When SrTe(102) (space group P4/nmm) is calculated with r2SCAN+rVV10, the surface energy is 0.50 J/m². We ran r2SCAN on TiAg₇(331) (space group Fm3̄m) and found that its surface energy is 1.10 J/m². When the (001) surface of CrGe2 (space group I4/mcm) is calculated with r2SCAN, the surface energy is 0.87 J/m². We ran r2SCAN on the (110) surface of YMn4C4 (space group I4/m) and found that its surface energy is 2.02 J/m². We ran r2SCAN on the (11-2) surface of MnFe3Al (space group P21/c) and found that its surface energy is 2.16 J/m². We ran r2SCAN on NbVAsP(011) (space group P2₁/m) and found that its surface energy is 1.46 J/m². When SrFe₂Si₂(103) (space group I4/mmm) (nonmagnetic calculation) is calculated with PBEsol, the surface energy is 1.59 J/m². When Sb₂TeSe₂(0001) (space group R3̄m) is calculated with r2SCAN+rVV10, the surface energy is 0.16 J/m². We ran r2SCAN on the (104) surface of AgAuSe2 (space group P42/mmc) (remark: perhaps lowered by a distortion) and found that its surface energy is 0.41 J/m². We ran r2SCAN on the (111) surface of Mo3Mn (space group Fm-3m) and found that its surface energy is 2.76 J/m². When Ba₂SiTe₄(010) (space group P2₁/m) is calculated with r2SCAN, the surface energy is 0.25 J/m². When L10 NiPt(101) is calculated with r2SCAN, the surface energy is 1.96 J/m². We ran r2SCAN+U on KAgNiF₆(311) (space group F4̄3m) (remark: may be polar) and found that its surface energy is 0.68 J/m². When SrNi₅P₃(112) (space group Cmcm) (nonmagnetic calculation) is calculated with r2SCAN, the surface energy is 1.41 J/m². When ScGaAl₂O₆(011) (space group Pna2₁) is calculated with r2SCAN, the surface energy is 1.34 J/m². We ran r2SCAN+rVV10 on B₈O₃S₆(112̄) (space group C2) and found that its surface energy is 0.55 J/m². We ran r2SCAN+rVV10 on NaZnBi(112) (space group Pnma) and found that its surface energy is 0.48 J/m². We ran r2SCAN on the (001) surface of Fe5AlB2 (space group I4/mcm) and found that its surface energy is 2.12 J/m². When MgFe₄P₂(201) (space group Pnnm) is calculated with r2SCAN, the surface energy is 1.65 J/m². We ran r2SCAN+rVV10 on NaCdBi(011) (space group Pnma) and found that its surface energy is 0.48 J/m². When the (111) surface of FeN (space group P42/mmc) is calculated with r2SCAN, the surface energy is 1.13 J/m². We ran r2SCAN on the (11-2) surface of Mn2CuAl3 (space group C2/m) and found that its surface energy is 1.42 J/m². We ran r2SCAN on WRh(111) (space group Pmma) and found that its surface energy is 2.95 J/m². We ran r2SCAN on orthorhombic-I HfO₂(111) and found that its surface energy is 1.63 J/m². We ran r2SCAN on LiGaGeSiN₄(110) (space group Pc) (remark: may be polar) and found that its surface energy is 1.95 J/m². When Ca₄MgPtSi₂(211) (space group I4/mcm) is calculated with r2SCAN, the surface energy is 0.81 J/m². When Fe₂Pd₃CuAl₆(001) (space group Immm) is calculated with r2SCAN, the surface energy is 1.53 J/m². We ran r2SCAN on the (110) surface of LiAg2VO4 (space group Pmn21) and found that its surface energy is 0.42 J/m². When the (102) surface of CaMnBeP2 (space group P21/c) is calculated with r2SCAN, the surface energy is 0.64 J/m². We ran r2SCAN on Al₄Si₄C₇(0001) (space group R3̄m) and found that its surface energy is 1.07 J/m². We ran r2SCAN on Ba₂LaF₇(010) (space group Immm) and found that its surface energy is 0.51 J/m². When the (10-1) surface of Ca2MnNbO6 (space group P1) is calculated with r2SCAN, the surface energy is 1.19 J/m².